First-principles data

Zr$_{2}$NH$_{2}$ (space group No. 164) by r²SCAN -> permittivity at 633 nm (ε1) -9.9, permittivity at 633 nm (ε2) 11
Ti-Al compound Ti$_{3}$Al$_{5}$ (space group No. 65) by r²SCAN -> permittivity at 633 nm (ε1) -1.2, permittivity at 633 nm (ε2) 19
strontium gold silicide (SrAu$_{4}$Si$_{2}$) (space group No. 65) by r²SCAN -> permittivity at 633 nm (ε1) -0.25, permittivity at 633 nm (ε2) 15
Ca-Zn compound Ca$_{3}$Zn$_{4}$ (space group No. 63) by r²SCAN -> permittivity at 633 nm (ε1) -11, permittivity at 633 nm (ε2) 12
Ni2SnSe3 (space group R-3m) by r²SCAN+rVV10 -> permittivity at 633 nm (ε1) -3.8, permittivity at 633 nm (ε2) 24
palladium gold silicide (Pd$_{2}$AuSi$_{4}$) (space group No. 166) by r²SCAN -> permittivity at 633 nm (ε1) -5.6, permittivity at 633 nm (ε2) 16
Fe4Rh (space group R-3m) by r²SCAN -> permittivity at 633 nm (ε1) -4.7, permittivity at 633 nm (ε2) 22
lanthanum tin carbide (La$_{7}$Sn$_{3}$C$_{2}$) (space group No. 65) by r²SCAN -> permittivity at 633 nm (ε1) 5.1, permittivity at 633 nm (ε2) 19
silver gold antimonide (Ag$_{9}$Au$_{2}$Sb) (space group No. 123) by r²SCAN -> permittivity at 633 nm (ε1) -14, permittivity at 633 nm (ε2) 6.0
Sc-Ru-Pt-Ga compound Sc$_{3}$Ru$_{2}$PtGa$_{3}$ (space group No. 189) by r²SCAN -> permittivity at 633 nm (ε1) 2.2, permittivity at 633 nm (ε2) 14
Sr-Mg-In compound SrMgIn$_{2}$ (space group No. 63) by r²SCAN -> permittivity at 633 nm (ε1) -4.2, permittivity at 633 nm (ε2) 21
scandium chromium ruthenium boride (Sc$_{2}$CrRu$_{5}$B$_{2}$) (space group No. 127) by r²SCAN -> permittivity at 633 nm (ε1) 1.3, permittivity at 633 nm (ε2) 34
BiSbAs (space group No. 12) by r²SCAN+rVV10 -> permittivity at 633 nm (ε1) 1.5, permittivity at 633 nm (ε2) 34
PdSeS (space group No. 156) by r²SCAN+rVV10 -> permittivity at 633 nm (ε1) -4.0, permittivity at 633 nm (ε2) 30
SmCo₉Si₄ (space group I4/mcm) by r²SCAN -> permittivity at 633 nm (ε1) -3.3, permittivity at 633 nm (ε2) 19
Y3SnSe2 (space group C2/c) by r²SCAN+rVV10 -> permittivity at 633 nm (ε1) 5.9, permittivity at 633 nm (ε2) 8.9
Y-Al compound Y$_{2}$Al (space group No. 139) by r²SCAN -> permittivity at 633 nm (ε1) -2.8, permittivity at 633 nm (ε2) 18
Sc-Co-Ga compound ScCoGa$_{2}$ (space group No. 63) by r²SCAN -> permittivity at 633 nm (ε1) 1.1, permittivity at 633 nm (ε2) 18
Fe6Ga (space group R-3m) by r²SCAN -> permittivity at 633 nm (ε1) -3.3, permittivity at 633 nm (ε2) 18
Ti-Rh-Ir compound TiRhIr (space group No. 194) by r²SCAN -> permittivity at 633 nm (ε1) 21, permittivity at 633 nm (ε2) 39
Y-Ru-In compound Y$_{3}$RuIn$_{2}$ (space group No. 65) by r²SCAN -> permittivity at 633 nm (ε1) 2.7, permittivity at 633 nm (ε2) 19
La-Ir-Pt compound La$_{3}$IrPt$_{2}$ (space group No. 12) by r²SCAN -> permittivity at 633 nm (ε1) 2.0, permittivity at 633 nm (ε2) 8.4
Ti-Ni-Pd compound TiNi$_{6}$Pd (space group No. 123) by r²SCAN -> permittivity at 633 nm (ε1) -11, permittivity at 633 nm (ε2) 33
Sr-Pt-Au compound Sr$_{3}$Pt$_{8}$Au (space group No. 160) by r²SCAN -> permittivity at 633 nm (ε1) -5.4, permittivity at 633 nm (ε2) 20
La2AuZn (space group Pmma) by r²SCAN -> permittivity at 633 nm (ε1) -4.9, permittivity at 633 nm (ε2) 20
Zn-Ga-Al compound Zn$_{3}$Ga$_{2}$Al (space group No. 194) by r²SCAN -> permittivity at 633 nm (ε1) -55, permittivity at 633 nm (ε2) 12
Mg-Ti-Al compound Mg$_{3}$Ti$_{2}$Al$_{18}$ (space group No. 227) by r²SCAN -> permittivity at 633 nm (ε1) -12, permittivity at 633 nm (ε2) 33
lanthanum iridium boride (LaIr$_{12}$B$_{6}$) (space group No. 166) by r²SCAN -> permittivity at 633 nm (ε1) 3.4, permittivity at 633 nm (ε2) 30
Ti-Ta-Mn compound TiTa$_{2}$Mn$_{3}$ (space group No. 123) by r²SCAN -> permittivity at 633 nm (ε1) 19, permittivity at 633 nm (ε2) 29
Sc-Ni-Rh-In compound ScNiRhIn (space group No. 216) by r²SCAN -> permittivity at 633 nm (ε1) 1.3, permittivity at 633 nm (ε2) 14
Sc-Zn compound ScZn$_{3}$ (space group No. 63) by r²SCAN -> permittivity at 633 nm (ε1) -9.6, permittivity at 633 nm (ε2) 17
lanthanum bismuth telluride (La$_{4}$Bi$_{2}$Te) (space group No. 122) by r²SCAN+rVV10 -> permittivity at 633 nm (ε1) 2.8, permittivity at 633 nm (ε2) 4.9